DFT results

Formula, Symmetry, Functional, R2SCAN gap with the coupling [eV], observed
triclinic C₁₂H₁₂N₂O₄, P1̄, r2SCAN + spin-orbit coupling, 3.37, -
orthorhombic As₂BaMgSr, Cmc2₁, r2SCAN + spin-orbit coupling, 1.22, -
tetragonal Na₂S₄SnTe, I4̄, r2SCAN + spin-orbit coupling, 2.00, -
triclinic C₁₄H₁₂BrN₅O₂, P1̄, r2SCAN + spin-orbit coupling, 2.31, -
monoclinic AgCl₆Cs₃K₂, C2/m, r2SCAN + spin-orbit coupling, 3.77, -
BiPdSbO6, P-31c, r2SCAN + spin-orbit coupling, 1.42, -
monoclinic Pb₂Rb₂SSe₂, C2/m, r2SCAN + spin-orbit coupling, 0.86, -
orthorhombic dibarium silicate, Pnma, r2SCAN + spin-orbit coupling, 3.53, -
orthorhombic silver(I) tricyanomethanide, Ima2, r2SCAN + spin-orbit coupling, 3.69, -
monoclinic NbO₄Sn, Cm, r2SCAN + spin-orbit coupling, 1.27, -
tetragonal ordered Hg₀.₅Cd₀.₅Te, I4̄2d, r2SCAN + spin-orbit coupling, 0.12, -
rhombohedral dilanthanum triselenide, R3̄c, r2SCAN + spin-orbit coupling, 2.63, La2Se3 (I-43d): band gap = 2.3 eV